DFT results

r2SCAN predicts that orthorhombic Er2SiO4S [Cmce, no. 64] has a polaron mass for holes of 2.3 m₀.
r2SCAN gives trigonal ScMgAu2Al2 [P-3m1, no. 164] a principal component of the electric field gradient at the gold site of 30.3 ×10²¹ V/m², a (V_xx − V_yy)/V_zz at the Au site of 0.00, an absolute value of eQV_zz/h at the gold nucleus of 401 MHz and a highest-frequency Au NQR line of 201 MHz.
r2SCAN predicts that the 197Au Mössbauer spectrum of tetragonal MnPtAuZn [I-4m2, no. 119] has a quadrupolar splitting for Au of -1.55 mm/s, a principal component of the electric field gradient at the gold site of -14.5 ×10²¹ V/m² and a (V_xx − V_yy)/V_zz at the Au site of 0.15.
r2SCAN + spin-orbit coupling gives BiCrTe2 [R-3m] a Cr orbital moment for magnetization along the c axis of 0.023 μB, a Te orbital moment for magnetization along the c axis of 0.021 μB, a m_orb(Bi) for M ∥ a of 0.005 μB and a m_orb(Te) for M ∥ a of 0.016 μB.
r2SCAN+rVV10 predicts that monoclinic K3CeSb2Te6 [C2/m, no. 12] has an occupied Sb 5s band centre relative to the VBM of -8.86 eV, an antimony 5p occupation number per atom of 2.6, a tellurium 5s occupation number per atom of 1.8, an occupied Te 5s band centre relative to the VBM of -10.84 eV, a tellurium 5p occupation number per atom of 4.7 and an occupied Te 5p band centre relative to the VBM of -2.23 eV.
r2SCAN + spin-orbit coupling gives orthorhombic CuRhVS4 [Imma, no. 74] a magnetic anisotropy energy density of 0.064 MJ/m³ and a magnetic anisotropy energy (MAE) of 0.047 meV per magnetic atom.
r2SCAN predicts that a neutral missing Al atom in 2H delafossite CuAlO2 (aluminum-rich environment) (remark: ends as Cu on Al's site, 4.3 Å from a vacancy of Cu) has a formation energy of 7.65 eV.
r2SCAN + spin-orbit coupling gives C16H8O10V2 [I4122] a magnetic anisotropy energy density of -0.0003 MJ/m³ and a magnetic anisotropy energy (MAE) of -0.0006 meV per magnetic atom.
r2SCAN predicts that the 193Ir Mössbauer spectrum of hexagonal RuIr [P-6m2, no. 187] has a quadrupolar splitting for Ir of -0.19 mm/s, a principal component of the electric field gradient at the iridium site of -1.25 ×10²¹ V/m² and a (V_xx − V_yy)/V_zz at the Ir site of 0.00.
r2SCAN with HSE06 band edges gives substitutional Pb on the Bi site in rhombohedral Bi3InO6 [R-3, no. 148] (Δμ at the growth limit of lowest defect ΔH_f) a formation energy in the +1 charge state with the Fermi level at the valence band maximum of -0.46 eV.
r2SCAN + spin-orbit coupling gives monoclinic Cr2Ni5Rh2 [C2/m, no. 12] a magnetic anisotropy energy density of 0.79 MJ/m³ and a magnetic anisotropy energy (MAE) of 0.26 meV per magnetic atom.
r2SCAN + spin-orbit coupling predicts that free holes in orthorhombic Sr3Rh8B6 [Fmmm, no. 69] (remark: The undoped crystal's own electrons and holes change the coefficient by 10 μV/K or more up to 10²¹ per cm³ at 300 K, up to 10²¹ at 600 K and up to 10²¹ at 900 K, and the second set's often at heavier doping and lower temperature too. Those values, of which some even have their sign reversed, hang on the overlap, and on giving electrons and holes the same relaxation time. r2SCAN can close a real gap) has a Seebeck coefficient (1e+18 cm⁻³ doping, 300 K) of 3 μV/K, a Seebeck coefficient (1e+19 cm⁻³ doping, 300 K) of 3 μV/K and a Seebeck coefficient (1e+21 cm⁻³ doping, 300 K) of -2 μV/K.
r2SCAN+rVV10 with HSE06 band edges gives the Nb(110)/Bi2Se3 monolayer contact (remark: the sheet didn't stay whole; this method failed a lab check: a barrier's change between two contacts, against spectra) an n-type barrier height of -0.74 eV.
r2SCAN predicts that orthorhombic Ti6PtZn5 [Cmmm, no. 65] has a principal component of the electric field gradient at the platinum site of -14.2 ×10²¹ V/m² and a (V_xx − V_yy)/V_zz at the Pt site of 0.76.
r2SCAN gives 57R-SiC [R3m] (remark: signs depend on the cell's orientation) a r33 of -0.30 pm/V, a r13 of 0.30 pm/V, a r51 of 0.29 pm/V and a r22 of -0.02 pm/V.
HSE06 predicts that O vacancy in Rh2O3 [Pbcn] (site 4c at 0 0.55 0.25) has a (-/2-) defect level below the bottom of the conduction band of 0.58 eV.
r2SCAN gives orthorhombic Pd2Au2In3 [Cmmm, no. 65] a principal component of the electric field gradient at the gold site of 10.5 ×10²¹ V/m² and a (V_xx − V_yy)/V_zz at the Au site of 0.86.
r2SCAN+U predicts that FeCr2IrO8 [Cmmm] has a (V_xx − V_yy)/V_zz at the Fe site of 0.11.
r2SCAN+rVV10 shifted to the HSE06 gap predicts that tetragonal BaBiTe2F [P4/nmm, no. 129] has an index of refraction at 589 nm of 2.15.
r2SCAN + spin-orbit coupling predicts that Ni6SbSe2 [I4mm] has a magnetic anisotropy energy density of -0.028 MJ/m³ and a magnetic anisotropy energy (MAE) of -0.011 meV per magnetic atom.
r2SCAN + spin-orbit coupling gives monoclinic AgMnV2O7 [C2, no. 5] a μ_orb of Ag (spins ∥ [0.53 0 1]) of 0.002 μB, a μ_orb of Mn (spins ∥ [0.53 0 1]) of -0.005 μB and a μ_orb of V (spins ∥ [0.53 0 1]) of -0.001 μB.
HSE06 predicts that substitutional N on the O site in amorphous O0.6In0.4 (remark: this method missed its lab check; a learned potential made the glass; often inside a band) has a standard deviation over sites of the vertical charge transition level above the VBM, charge 0 to -1 of 0.30 eV.
r2SCAN + spin-orbit coupling predicts that monoclinic Sc4Co2Ga5 [P2/m, no. 10] has a μ_orb of Co (spins ∥ [−0.53 0 1]) of 0.055 μB and a μ_orb of Co (spins ∥ [1 0 0.38]) of 0.052 μB.
r2SCAN predicts that monoclinic SrIrO3 [C2/c, no. 15] has an absolute value of eQV_zz/h at the iridium nucleus of 142 MHz and a highest-frequency Ir NQR line of 71.4 MHz.